Relaxed structures from a DFT study of AlN (F-43m); in shear on (111) along [1-10]

They can include metastable forms, forms that only their symmetry keeps from distorting, and reference structures, such as a clean host or a free molecule. Many lattices were held, and may come from another functional.

The crystal (1 Al and 1 N atoms), relaxed in r2SCAN with its shear strain held at 1.4% and its other strains free:
2
Lattice="-1.5132 -0.8927 2.5212 1.5744 -0.8927 2.5212 0.0448 1.782 2.5212" pbc="T T T"
N 0.027 -0.001 1.891
Al 1.573 -0.893 2.521

The crystal (1 Al and 1 N atoms), relaxed in r2SCAN with its shear strain held at 3.5% and its other strains free:
2
Lattice="-1.4659 -0.9004 2.5214 1.6188 -0.9004 2.5214 0.1118 1.7758 2.5214" pbc="T T T"
N 0.069 -0.006 1.891
Al 1.616 -0.9 2.522

The crystal (1 Al and 1 N atoms), relaxed in r2SCAN with its shear strain held at 7% and its other strains free:
2
Lattice="-1.3848 -0.9256 2.5212 1.6895 -0.9256 2.5212 0.2247 1.7565 2.5212" pbc="T T T"
N 0.138 -0.024 1.889
Al 1.684 -0.926 2.523

The crystal (1 Al and 1 N atoms), relaxed in r2SCAN with its shear strain held at 10.5% and its other strains free:
2
Lattice="-1.3021 -0.9645 2.5197 1.757 -0.9645 2.5197 0.3393 1.7259 2.5197" pbc="T T T"
N 0.206 -0.051 1.887
Al 1.749 -0.964 2.523

The crystal (1 Al and 1 N atoms), relaxed in r2SCAN with its shear strain held at 14% and its other strains free:
2
Lattice="-1.2182 -1.0146 2.5161 1.8219 -1.0146 2.5161 0.4553 1.6861 2.5161" pbc="T T T"
N 0.275 -0.086 1.882
Al 1.812 -1.014 2.521

The crystal (1 Al and 1 N atoms), relaxed in r2SCAN with its shear strain held at 17.5% and its other strains free:
2
Lattice="-1.1337 -1.0713 2.5097 1.8853 -1.0713 2.5097 0.5721 1.64 2.5097" pbc="T T T"
N 0.344 -0.126 1.874
Al 1.872 -1.071 2.518

The crystal (1 Al and 1 N atoms), relaxed in r2SCAN with its shear strain held at 21% and its other strains free:
2
Lattice="-1.0481 -1.131 2.5006 1.9491 -1.131 2.5006 0.6873 1.5898 2.5006" pbc="T T T"
N 0.413 -0.169 1.864
Al 1.933 -1.13 2.512

The crystal (1 Al and 1 N atoms), relaxed in r2SCAN with its shear strain held at 24.5% and its other strains free:
2
Lattice="-0.9599 -1.1894 2.4901 2.0153 -1.1894 2.4901 0.7978 1.5384 2.4901" pbc="T T T"
N 0.484 -0.212 1.851
Al 1.995 -1.187 2.507

The crystal (1 Al and 1 N atoms), relaxed in r2SCAN with its shear strain held at 28% and its other strains free:
2
Lattice="-0.8671 -1.2436 2.48 2.0855 -1.2436 2.48 0.8995 1.4876 2.48" pbc="T T T"
N 0.557 -0.254 1.835
Al 2.058 -1.24 2.505

The crystal (1 Al and 1 N atoms), relaxed in r2SCAN with its shear strain held at 35% and its other strains free:
2
Lattice="-0.6579 -1.3339 2.4613 2.2435 -1.3339 2.4613 1.0618 1.3881 2.4613" pbc="T T T"
N 0.717 -0.331 1.788
Al 2.189 -1.323 2.519

The crystal (1 Al and 1 N atoms), relaxed in r2SCAN with its shear strain held at 33.25% and its other strains free:
2
Lattice="-0.7141 -1.3141 2.4662 2.2014 -1.3141 2.4662 1.0276 1.4129 2.4662" pbc="T T T"
N 0.674 -0.312 1.803
Al 2.156 -1.306 2.513

The crystal (1 Al and 1 N atoms), relaxed in r2SCAN with its shear strain held at 30.21% and its other strains free:
2
Lattice="-0.8049 -1.2759 2.474 2.1325 -1.2759 2.474 0.9575 1.4549 2.474" pbc="T T T"
N 0.605 -0.28 1.823
Al 2.099 -1.27 2.507

The crystal (1 Al and 1 N atoms), relaxed in r2SCAN with its shear strain held at 31.5% and its other strains free:
2
Lattice="-0.7674 -1.293 2.4705 2.161 -1.293 2.4705 0.989 1.4368 2.4705" pbc="T T T"
N 0.634 -0.294 1.815
Al 2.123 -1.286 2.509

The crystal (1 Al and 1 N atoms), relaxed in PBEsol with its shear strain held at 1.4% and its other strains free:
2
Lattice="-1.5172 -0.8952 2.5278 1.5783 -0.8952 2.5278 0.0451 1.7865 2.5278" pbc="T T T"
N 0.028 -0.001 1.896
Al 1.577 -0.895 2.528

The crystal (1 Al and 1 N atoms), relaxed in PBEsol with its shear strain held at 3.5% and its other strains free:
2
Lattice="-1.4699 -0.9033 2.528 1.6225 -0.9033 2.528 0.1128 1.7801 2.528" pbc="T T T"
N 0.069 -0.007 1.896
Al 1.62 -0.903 2.528

The crystal (1 Al and 1 N atoms), relaxed in PBEsol with its shear strain held at 7% and its other strains free:
2
Lattice="-1.3887 -0.9303 2.5275 1.6928 -0.9303 2.5275 0.2268 1.7594 2.5275" pbc="T T T"
N 0.138 -0.025 1.894
Al 1.687 -0.93 2.529

The crystal (1 Al and 1 N atoms), relaxed in PBEsol with its shear strain held at 10.5% and its other strains free:
2
Lattice="-1.3061 -0.9714 2.5256 1.7597 -0.9714 2.5256 0.3427 1.7271 2.5256" pbc="T T T"
N 0.207 -0.054 1.891
Al 1.751 -0.971 2.529

The crystal (1 Al and 1 N atoms), relaxed in PBEsol with its shear strain held at 14% and its other strains free:
2
Lattice="-1.2221 -1.0244 2.5215 1.8237 -1.0244 2.5215 0.4602 1.6851 2.5215" pbc="T T T"
N 0.276 -0.091 1.886
Al 1.813 -1.024 2.527

The crystal (1 Al and 1 N atoms), relaxed in PBEsol with its shear strain held at 17.5% and its other strains free:
2
Lattice="-1.1377 -1.0836 2.5142 1.8864 -1.0836 2.5142 0.5785 1.6368 2.5142" pbc="T T T"
N 0.345 -0.133 1.877
Al 1.873 -1.083 2.522

The crystal (1 Al and 1 N atoms), relaxed in PBEsol with its shear strain held at 21% and its other strains free:
2
Lattice="-1.0523 -1.1456 2.504 1.9498 -1.1456 2.504 0.6951 1.5845 2.504" pbc="T T T"
N 0.415 -0.178 1.866
Al 1.933 -1.144 2.516

The crystal (1 Al and 1 N atoms), relaxed in PBEsol with its shear strain held at 24.5% and its other strains free:
2
Lattice="-0.9641 -1.2055 2.4926 2.016 -1.2055 2.4926 0.8062 1.5312 2.4926" pbc="T T T"
N 0.486 -0.223 1.852
Al 1.995 -1.203 2.51

The crystal (1 Al and 1 N atoms), relaxed in PBEsol with its shear strain held at 31.5% and its other strains free:
2
Lattice="-0.7695 -1.3101 2.4732 2.1648 -1.3101 2.4732 0.9936 1.4251 2.4732" pbc="T T T"
N 0.638 -0.307 1.814
Al 2.124 -1.302 2.514

The crystal (1 Al and 1 N atoms), relaxed in PBEsol with its shear strain held at 35% and its other strains free:
2
Lattice="-0.6588 -1.3538 2.4636 2.2496 -1.3538 2.4636 1.0636 1.3696 2.4636" pbc="T T T"
N 0.722 -0.349 1.785
Al 2.191 -1.339 2.527

The crystal (1 Al and 1 N atoms), relaxed in PBEsol with its shear strain held at 28% and its other strains free:
2
Lattice="-0.8702 -1.2617 2.4824 2.0872 -1.2617 2.4824 0.9065 1.477 2.4824" pbc="T T T"
N 0.56 -0.267 1.835
Al 2.058 -1.257 2.51

The crystal (1 Al and 1 N atoms), relaxed in RPBE with its shear strain held at 1.4% and its other strains free:
2
Lattice="-1.5334 -0.9047 2.5552 1.5955 -0.9047 2.5552 0.0451 1.8058 2.5552" pbc="T T T"
N 0.028 -0.001 1.916
Al 1.594 -0.905 2.555

The crystal (1 Al and 1 N atoms), relaxed in RPBE with its shear strain held at 3.5% and its other strains free:
2
Lattice="-1.4853 -0.9122 2.5553 1.6406 -0.9122 2.5553 0.113 1.7998 2.5553" pbc="T T T"
N 0.07 -0.006 1.916
Al 1.638 -0.912 2.556

The crystal (1 Al and 1 N atoms), relaxed in RPBE with its shear strain held at 7% and its other strains free:
2
Lattice="-1.403 -0.9375 2.5551 1.7126 -0.9375 2.5551 0.227 1.7804 2.5551" pbc="T T T"
N 0.14 -0.024 1.915
Al 1.707 -0.937 2.556

The crystal (1 Al and 1 N atoms), relaxed in RPBE with its shear strain held at 10.5% and its other strains free:
2
Lattice="-1.3191 -0.9764 2.5536 1.7812 -0.9764 2.5536 0.3428 1.7498 2.5536" pbc="T T T"
N 0.209 -0.051 1.912
Al 1.773 -0.976 2.557

The crystal (1 Al and 1 N atoms), relaxed in RPBE with its shear strain held at 14% and its other strains free:
2
Lattice="-1.2338 -1.0265 2.5501 1.8471 -1.0265 2.5501 0.4599 1.7099 2.5501" pbc="T T T"
N 0.279 -0.086 1.907
Al 1.837 -1.026 2.555

The crystal (1 Al and 1 N atoms), relaxed in RPBE with its shear strain held at 17.5% and its other strains free:
2
Lattice="-1.1479 -1.0834 2.5438 1.9116 -1.0834 2.5438 0.5778 1.6636 2.5438" pbc="T T T"
N 0.348 -0.126 1.9
Al 1.899 -1.083 2.552

The crystal (1 Al and 1 N atoms), relaxed in RPBE with its shear strain held at 21% and its other strains free:
2
Lattice="-1.0608 -1.1433 2.5348 1.9763 -1.1433 2.5348 0.6943 1.6132 2.5348" pbc="T T T"
N 0.419 -0.169 1.89
Al 1.96 -1.142 2.546

The crystal (1 Al and 1 N atoms), relaxed in RPBE with its shear strain held at 24.5% and its other strains free:
2
Lattice="-0.9714 -1.2021 2.5242 2.0432 -1.2021 2.5242 0.8063 1.5616 2.5242" pbc="T T T"
N 0.49 -0.212 1.876
Al 2.023 -1.201 2.541

The crystal (1 Al and 1 N atoms), relaxed in RPBE with its shear strain held at 28% and its other strains free:
2
Lattice="-0.8775 -1.2566 2.5139 2.1141 -1.2566 2.5139 0.9098 1.5109 2.5139" pbc="T T T"
N 0.564 -0.253 1.861
Al 2.087 -1.254 2.538

The crystal (1 Al and 1 N atoms), relaxed in RPBE with its shear strain held at 35% and its other strains free:
2
Lattice="-0.6678 -1.3467 2.4952 2.2726 -1.3467 2.4952 1.0781 1.4146 2.4952" pbc="T T T"
N 0.724 -0.328 1.816
Al 2.22 -1.338 2.55

The crystal (1 Al and 1 N atoms), relaxed in RPBE with its shear strain held at 33.25% and its other strains free:
2
Lattice="-0.7238 -1.3271 2.5001 2.2306 -1.3271 2.5001 1.042 1.438 2.5001" pbc="T T T"
N 0.681 -0.311 1.83
Al 2.186 -1.32 2.545

The crystal (1 Al and 1 N atoms), relaxed in RPBE with its shear strain held at 31.5% and its other strains free:
2
Lattice="-0.777 -1.3063 2.5044 2.1901 -1.3063 2.5044 1.0016 1.4607 2.5044" pbc="T T T"
N 0.641 -0.294 1.841
Al 2.153 -1.301 2.541
